[PBEsol ΔSCF on r²SCAN+rVV10 geometries] OH/H-terminated Si(100)-(2×1) (one of each per dimer, all OH on the same side of the dimer row), C atom (in C2H6N; bonded to 3 H and N; one of 2 alike) of reacted Sn(NMe2)4 (split into C6H19N3Sn (with H from the slab, on Si) and C2H6N (on Si)), 0.85 nm⁻² coverage (remark: its lab check passed, but had no case like this; other products may be lower): C 1s BE (vs. E_vac of the adsorbate-free surface, one-point calibration to experiment) = 289.85 eV
[RPBE ΔSCF on r²SCAN+rVV10 geometries] pristine Al(111), C atom (bonded to H and 2 C; one of 3 alike) of intact adsorbed pyridine, 0.91 nm⁻² coverage (remark: its lab check passed, but had no case like this; a charge-transfer final state, so the main line may lie higher): C 1s core-level binding energy (CLBE, Fermi-level reference, aligned to one measured peak) = 284.99 eV
[PBEsol ΔSCF on r²SCAN+rVV10 geometries] pristine W(110), C atom (in C4H10AlO; bonded to 3 H and Al) of reacted AlMe2(OiPr) (split into C4H10AlO (on W) and CH3 (on W)), 0.88 nm⁻² coverage (remark: its lab check passed, but had no case like this; other products may be lower; a charge-transfer final state, so the main line may lie higher): C 1s core-level binding energy (CLBE, Fermi-level reference, aligned to one measured peak) = 283.76 eV
[HSE06 ΔSCF on r²SCAN+rVV10 geometries] bare a-InGaZnO4 surface, C atom (bonded to 3 H and C; C-C 1.52 Å) of intact adsorbed SiH3(NiPr2), 0.86 nm⁻² coverage (remark: its lab check passed, but had no case like this; one small patch, and a learned potential made the glass; partly dissociated, with a bond stretched by over 18%; at best metastable, as a reacted form is lower; a bond of the surface opens): C 1s BE (vs. E_vac of the adsorbate-free surface, one-point calibration to experiment) = 291.27 eV
[PBEsol ΔSCF on r²SCAN+rVV10 geometries] a-Al2O3 with F coverage of 7.2 nm⁻², C atom (bonded to 3 H and C; one of 4 alike) of intact adsorbed SiH3(NiPr2), 0.90 nm⁻² coverage (remark: its lab check passed, but had no case like this; one small patch, and a learned potential made the glass; the surface is metastable, as it has a lower form; a bond of the surface opens): C 1s BE (vs. E_vac of the adsorbate-free surface, one-point calibration to experiment) = 291.14 eV
[PBEsol ΔSCF on r²SCAN+rVV10 geometries] bare TiN(100), C atom (in C4F6; bonded to F and 2 C; one of 2 alike) of reacted octafluorocyclobutane (split into C4F6 (on Ti) and 2 × F (on Ti)), coverage 0.86 per nm² (remark: its lab check passed, but had no case like this; other products may be lower; a charge-transfer final state, so the main line may lie higher): C 1s core-level binding energy (CLBE, Fermi-level reference, aligned to one measured peak) = 287.81 eV
[PBEsol ΔSCF on r²SCAN+rVV10 geometries] pristine Ta(110), C atom (in C2H3O; bonded to O and C, and to 3 Ta of the surface) of reacted acetic acid (split into C2H3O (on Ta) and OH (on Ta)), 0.81 nm⁻² coverage (remark: other products may be lower): C 1s core-level binding energy (CLBE, Fermi-level reference, aligned to one measured peak) = 284.90 eV
[RPBE ΔSCF on r²SCAN+rVV10 geometries] pristine Mo(110), C atom (in C3H9Si; bonded to 3 H and Si, and to Mo of the surface; one of 2 alike) of the adsorbed product of the step SiMe3(NMe2) → SiMe3* + NMe2*, 0.89 nm⁻² coverage (remark: its lab check passed, but had no case like this; the product may have lower forms): C 1s core-level binding energy (CLBE, Fermi-level reference, aligned to one measured peak) = 284.04 eV
[PBEsol ΔSCF on r²SCAN+rVV10 geometries] bare RuAl(110), C atom (in C2H6Al; bonded to 3 H and Al) of reacted AlHMe2 (split into C2H6Al (on Ru) and H (on Ru)), coverage 1.00 per nm² (remark: its lab check passed, but had no case like this; other products may be lower): C 1s core-level binding energy (CLBE, Fermi-level reference, aligned to one measured peak) = 283.55 eV
[r²SCAN ΔSCF on r²SCAN+rVV10 geometries] CoSi2(111) without adsorbates, its outer trilayer consisting of one Co plane between two Si planes, C atom (in C2H5Zn; bonded to 2 H, C and Zn) of reacted ZnEt2 (split into C2H5Zn (on Co and Si) and C2H5 (on Si)), 0.91 nm⁻² coverage (remark: its lab check passed, but had no case like this; other products may be lower): C 1s core-level binding energy (CLBE, Fermi-level reference, aligned to one measured peak) = 282.50 eV
[HSE06 ΔSCF on r²SCAN+rVV10 geometries] gaseous tetraethylgermane (GeEt4), C atom (bonded to 3 H and C; one of 4 alike), isolated molecule: C 1s core-electron binding energy (CEBE) relative to vacuum after calibration to a single measured line = 290.37 eV, C 1s core-level shift with respect to C bound to 4 H atoms in gaseous CH4 = -0.47 eV
[HSE06 ΔSCF on r²SCAN+rVV10 geometries] dried amorphous SiO2, with strained, exposed Si and 1.4 free OH per nm², C atom (bonded to 3 H and N; one of 6 alike) of intact adsorbed HfCp(NMe2)3, coverage 0.69 per nm² (remark: its lab check passed, but had no case like this; one small patch, and a learned potential made the glass; the surface is metastable, as it has a lower form; partly dissociated, with a bond stretched by over 18%): C 1s BE (vs. E_vac of the adsorbate-free surface, one-point calibration to experiment) = 291.65 eV
[HSE06 ΔSCF on r²SCAN+rVV10 geometries] OH-terminated m-HfO2(001) (7.6 bridging OH nm⁻²), C atom (in C6H17HfN2O; bonded to 2 H, N and C; one of 2 alike) of the adsorbed product of the step O-Hf(NEtMe)3* + H2O → O-Hf(NEtMe)2(OH)* + HNEtMe (earlier: Hf(NEtMe)4 binds at O-H and loses NEtMe as HNEtMe), 0.95 nm⁻² coverage (remark: its lab check passed, but had no case like this; the product may have lower forms): C 1s BE (vs. E_vac of the adsorbate-free surface, one-point calibration to experiment) = 290.38 eV
[PBEsol ΔSCF on r²SCAN+rVV10 geometries] (0001) face of beta-Si3N4 bearing 6.0 NH2 and 6.0 NH species per square nanometre, C atom (in C7H13HfN2; bonded to 3 H and N; one of 2 alike) of the adsorbed product of the step N-Hf(C5H5)(NMe2)2* + NH3 → N-Hf(C5H5)(NH2)(NMe2)* + HNMe2 (earlier: HfCp(NMe2)3 binds at N-H and loses NMe2 as HNMe2), 0.67 nm⁻² coverage (remark: its lab check passed, but had no case like this; the product may have lower forms): C 1s BE (vs. E_vac of the adsorbate-free surface, one-point calibration to experiment) = 289.67 eV
[PBEsol ΔSCF on r²SCAN+rVV10 geometries] hydroxylated bixbyite In2O3(111) surface with 3.4 bridging OH groups per nm², C atom (in C9H24HfN3; bonded to 3 H and C; one of 3 alike) of the adsorbed product of the step O-H* + Hf(NEtMe)4 → O-Hf(NEtMe)3* + HNEtMe, 0.56 nm⁻² coverage (remark: its lab check passed, but had no case like this; the product may have lower forms): C 1s BE (vs. E_vac of the adsorbate-free surface, one-point calibration to experiment) = 288.78 eV
[PBEsol ΔSCF on r²SCAN+rVV10 geometries] bare Pt(111), C atom (in C5MoO5; bonded to O and Mo; one of 2 alike) of the adsorbed product of the step Mo(CO)6 → Mo(CO)5* + CO*, coverage 0.94 per nm² (remark: its lab check passed, but had no case like this; the program warned about the relaxation's electronic state; the product may have lower forms): C 1s core-level binding energy (CLBE, Fermi-level reference, aligned to one measured peak) = 285.69 eV
[RPBE ΔSCF on r²SCAN+rVV10 geometries] uncovered, distorted (100) face of TaN in its cubic phase, C atom (bonded to 2 H, O and C) of intact adsorbed EtOH, 0.65 nm⁻² coverage (remark: its lab check passed, but had no case like this; the thin slab distorts; the surface is metastable, as it has a lower form; the slab is probably too thin, so it may be 0.4 eV off; the hole is probably overscreened in this small cell): C 1s core-level binding energy (CLBE, Fermi-level reference, aligned to one measured peak) = 287.75 eV
[RPBE ΔSCF on r²SCAN+rVV10 geometries] gaseous triethoxyphosphine (P(OEt)3), C atom (bonded to 3 H and C; one of 3 alike), isolated molecular species: C 1s core-electron binding energy (CEBE) relative to vacuum after calibration to a single measured line = 290.62 eV, C 1s core-level shift with respect to C bound to 4 H atoms in gaseous CH4 = -0.22 eV
[r²SCAN ΔSCF on r²SCAN+rVV10 geometries] clean (110) surface of NiAl, C atom (bonded to O and W, and to Ni of the surface; one of 2 alike) of intact adsorbed W(CO)6, 1.08 nm⁻² coverage (remark: its lab check passed, but had no case like this; at best metastable, as a reacted form is lower): C 1s core-level binding energy (CLBE, Fermi-level reference, aligned to one measured peak) = 285.41 eV
[PBEsol ΔSCF on r²SCAN+rVV10 geometries] pristine Cu(111), C atom (in CH3; bonded to 3 H, and to 3 Cu of the surface) of the adsorbed product of the step SiMe3* → SiMe2* + Me* (earlier: SiMe3(NMe2) dissociates at its bond to NMe2), 1.14 nm⁻² coverage (remark: its lab check passed, but had no case like this; the product may have lower forms): C 1s core-level binding energy (CLBE, Fermi-level reference, aligned to one measured peak) = 283.87 eV
[RPBE ΔSCF on r²SCAN+rVV10 geometries] bare NiSi(010), in the setting Pnma, whose b is the shortest axis, C atom (bonded to H and 2 O, and to Si of the surface) of intact adsorbed HCOOH, coverage 0.89 per nm² (remark: its lab check passed, but had no case like this; the thin slab distorts; the surface is metastable, as it has a lower form): C 1s core-level binding energy (CLBE, Fermi-level reference, aligned to one measured peak) = 286.70 eV
[PBEsol ΔSCF on r²SCAN+rVV10 geometries] Ru(0001)-(2×2) with 0.25 ML of O in hcp sites, C atom (bonded to 2 H and 2 C; one of 2 alike) of intact adsorbed BuNH2, 0.99 nm⁻² coverage (remark: its lab check passed, but had no case like this; the hole is probably overscreened in this small cell): C 1s core-level binding energy (CLBE, Fermi-level reference, aligned to one measured peak) = 284.82 eV
[r²SCAN ΔSCF on r²SCAN+rVV10 geometries] bare Rh(111), C atom (in C2H5; bonded to 3 H and C; one of 2 alike) of reacted GaEt3 (split into C2H5Ga (on Rh) and 2 × C2H5 (on Rh)), coverage 1.01 per nm² (remark: its lab check passed, but had no case like this; other products may be lower): C 1s core-level binding energy (CLBE, Fermi-level reference, aligned to one measured peak) = 284.27 eV
[HSE06 ΔSCF on r²SCAN+rVV10 geometries] ZnO(0001) (wurtzite, hydroxylated, 5.6 bridging OH/nm²), C atom (in C2H6Al; bonded to 3 H and Al; C-Al 1.96 Å) of reacted AlMe2Cl (split into C2H6Al (on O) and Cl (on Zn)), 0.92 nm⁻² coverage (remark: its lab check passed, but had no case like this; the slab has an unscreened polarization field; the slab's own field lowers the top's lines by roughly 0.2 eV against the substrate's; other products may be lower): C 1s BE (vs. E_vac of the adsorbate-free surface, one-point calibration to experiment) = 286.29 eV